Calculated properties

With r2SCAN, we obtain for an O atom (bonded to 1 In and 3 Zn; 3.45 Å from the defect) at an O vacancy with one H 3.9 Å away (charge -1; as H on metal; the missing O was bonded to 1 In and 3 Zn; the metals nearest to the vacant site are Zn at 1.5 Å, Zn at 1.7 Å, Zn at 1.8 Å, Zn at 2.6 Å and Zn at 2.9 Å) in amorphous In-Zn mixed oxide with a molar In-to-Zn ratio of 1:3 (remark: not checked against measurements; a learned potential made the glass; metals trap two of the electrons, and in HSE06 such forms are almost never as stable as charge +1; without the cell's charged background, about 0.2 eV higher per unit of positive charge; with the core hole its sign may differ) an initial-state O 1s core-level shift (CLS) from the mean O binding energy in the defect-free film of 0.35 eV and a defect-induced initial-state shift in the O 1s binding energy of the same atom of 0.31 eV.

With r2SCAN+rVV10, we obtain for one H2O molecule on suspended graphene containing a double vacancy whose 4 edge atoms are replaced by N (remark: r2SCAN+rVV10 missed its lab check on the few such cases measured; the molecule can also react with the sheet) a physisorption binding energy E_b (negative for a bound state) of -0.520 eV.

With RPBE at r2SCAN's lattice, we obtain for the Zn_Ga-O_As complex in cubic gallium arsenide (charge 0, C3v symmetry, local vibrational mode: the highest of 2, 2-fold degenerate) a harmonic frequency calculated in the 64-atom host supercell with one k-point of 381 1/cm.

Calculations on Sr5Zr4O13 in No. 36 with DD-PBE0 on r2SCAN+rVV10 geometries yield a theoretical bandgap of 5.84 eV.